Simulation summary

Within r²SCAN, TaSi₃C₄ (Amm2) (at 12 GPa) is found to have a cell volume per atom of 10.8 Å3/atom.